CuAl2-type Zr2Fe was studied in r2SCAN, where its lattice constant a equals 6.224 Å and its lattice constant c equals 5.750 Å. As measured, it has a = 6.385, c = 5.596 Å (Al2Cu type).
Within r2SCAN, D023 ZrAl3 (I4/mmm) is found to have a lattice constant a of 3.998 Å and a lattice constant c of 17.22 Å. As measured, it has a = 4.01, c = 17.3 Å (D0_23).